Calculated properties

| formula | symmetry | system | functional | remark | result |
|---|---|---|---|---|---|
| cubic ruthenium monoaluminide | Pm-3m, No. 221 | Mo on the Ru site (Mo_Ru) | r2SCAN | not checked against measurements | ΔEf relative to the most stable Mo site (Ru-rich limit set by E_f = 0 for a native defect) 2.60 eV; ΔEf relative to the most stable Mo site (Al-rich limit set by E_f = 0 for a native defect) 0.70 eV; formation energy relative to the most stable Mo site, at the midpoint of the chemical potential range 1.65 eV |
| tetragonal copper dialuminide | I4/mcm, No. 140 | Mo on the Al site (Mo_Al) | PBEsol | not checked against measurements | ΔEf relative to the most stable Mo site (Cu-rich limit set by E_f = 0 for a native defect) 0.00 eV; ΔEf relative to the most stable Mo site (Al-rich limit set by E_f = 0 for a native defect) 0.41 eV; formation energy relative to the most stable Mo site, at the midpoint of the chemical potential range 0.00 eV |